Simulation summary

gaseous RuI(CO)4, name: tetracarbonyliodoruthenium | G0W0@ωB97X-D3(BJ)//ωB97X-D3(BJ) (remark: not checked against measurements) | binding energy of occupied level 7 (counted from the highest, with levels of like energy grouped) 10.8 eV | binding energy of occupied level 8 (counted from the highest, with levels of like energy grouped) 10.9 eV | binding energy of occupied level 9 (counted from the highest, with levels of like energy grouped) 11.1 eV | binding energy of occupied level 10 (counted from the highest, with levels of like energy grouped) 15.1 eV | binding energy of occupied level 11 (counted from the highest, with levels of like energy grouped) 16.1 eV | binding energy of occupied level 12 (counted from the highest, with levels of like energy grouped) 16.5 eV
gaseous Zr(vinyl)(OMe)3, name: trimethoxo(vinyl)zirconium | G0W0@ωB97X-D3(BJ)//ωB97X-D3(BJ) (remark: not checked against measurements) | binding energy of occupied level 7 (counted from the highest, with levels of like energy grouped) 14.8 eV | binding energy of occupied level 8 (counted from the highest, with levels of like energy grouped) 15.1 eV | binding energy of occupied level 9 (counted from the highest, with levels of like energy grouped) 15.3 eV | binding energy of occupied level 10 (counted from the highest, with levels of like energy grouped) 15.4 eV | binding energy of occupied level 11 (counted from the highest, with levels of like energy grouped) 15.4 eV | binding energy of occupied level 12 (counted from the highest, with levels of like energy grouped) 17.9 eV
gaseous SiCl2Br2, name: dibromodichlorosilane | G0W0@ωB97X-D3(BJ)//ωB97X-D3(BJ) | binding energy of occupied level 7 (counted from the highest, with levels of like energy grouped) 14.8 eV | binding energy of occupied level 8 (counted from the highest, with levels of like energy grouped) 15.1 eV | binding energy of occupied level 9 (counted from the highest, with levels of like energy grouped) 17.9 eV
gaseous MnF2, name: manganese difluoride | G0W0@ωB97X-D3(BJ)//ωB97X-D3(BJ) (remark: not checked against measurements) | binding energy of occupied level 7 (counted from the highest, with levels of like energy grouped) 15.7 eV | binding energy of occupied level 8 (counted from the highest, with levels of like energy grouped) 16.4 eV | binding energy of occupied level 9 (counted from the highest, with levels of like energy grouped) 35.2 eV
gaseous CF2I2, name: difluorodiiodomethane | G0W0@ωB97X-D3(BJ)//ωB97X-D3(BJ) | binding energy of occupied level 7 (counted from the highest, with levels of like energy grouped) 15.8 eV | binding energy of occupied level 8 (counted from the highest, with levels of like energy grouped) 16.4 eV | binding energy of occupied level 9 (counted from the highest, with levels of like energy grouped) 18.3 eV | binding energy of occupied level 10 (counted from the highest, with levels of like energy grouped) 19.8 eV
gaseous Mo(CO)4(NH3), name: amminetetracarbonylmolybdenum | G0W0@ωB97X-D3(BJ)//ωB97X-D3(BJ) (remark: not checked against measurements) | binding energy of occupied level 7 (counted from the highest, with levels of like energy grouped) 14.5 eV | binding energy of occupied level 8 (counted from the highest, with levels of like energy grouped) 15.3 eV | binding energy of occupied level 9 (counted from the highest, with levels of like energy grouped) 17.5 eV | binding energy of occupied level 10 (counted from the highest, with levels of like energy grouped) 18.1 eV | binding energy of occupied level 11 (counted from the highest, with levels of like energy grouped) 18.3 eV | binding energy of occupied level 12 (counted from the highest, with levels of like energy grouped) 18.5 eV
gaseous IrO2(OH), name: hydroxodioxoiridium | G0W0@ωB97X-D3(BJ)//ωB97X-D3(BJ) (remark: not checked against measurements) | binding energy of occupied level 7 (counted from the highest, with levels of like energy grouped) 15.8 eV | binding energy of occupied level 8 (counted from the highest, with levels of like energy grouped) 16.8 eV | binding energy of occupied level 9 (counted from the highest, with levels of like energy grouped) 18.2 eV | binding energy of occupied level 10 (counted from the highest, with levels of like energy grouped) 29.6 eV | binding energy of occupied level 11 (counted from the highest, with levels of like energy grouped) 31.4 eV
gaseous ReBr3, name: rhenium tribromide | G0W0@ωB97X-D3(BJ)//ωB97X-D3(BJ) (remark: not checked against measurements) | binding energy of occupied level 7 (counted from the highest, with levels of like energy grouped) 11.1 eV | binding energy of occupied level 8 (counted from the highest, with levels of like energy grouped) 11.2 eV | binding energy of occupied level 9 (counted from the highest, with levels of like energy grouped) 11.6 eV | binding energy of occupied level 10 (counted from the highest, with levels of like energy grouped) 11.8 eV | binding energy of occupied level 11 (counted from the highest, with levels of like energy grouped) 12.0 eV | binding energy of occupied level 12 (counted from the highest, with levels of like energy grouped) 12.3 eV